1. rhombohedral Al$_{4}$HfZr$_{2}$C$_{6}$ (R3m, No. 160), substitutional In impurity at the Al site (site 2 of 4), substituted fraction x = 1/16: GGA-PBEsol density of states within about 0.4 eV of the Fermi level 0.150 states/eV per atom
2. L12 Pt3Sn (Pm-3m), Mo substituting for Sn, 1 in 8: optB88-vdW density of states within about 0.4 eV of the Fermi level 0.508 states/eV per atom, spin polarisation near the Fermi level 12.85 %, net spin moment of the cell 1.273 μB, largest spin moment on one atom 0.788 μB
3. rhombohedral PtCoO$_{2}$ (R$\bar{3}$m, No. 166), substitutional Ga impurity at the Pt site, substituted fraction x = 1/7: r2SCAN+SOC (remark: doubtful) density of states within about 0.4 eV of the Fermi level 0.192 states/eV per atom
4. hexagonal VCrIr$_{6}$ (P$\bar{6}$m2, No. 187), substitutional Fe impurity at the Ir site (site 2 of 2), substituted fraction x = 1/18: r²SCAN density of states within about 0.4 eV of the Fermi level 0.615 states/eV per atom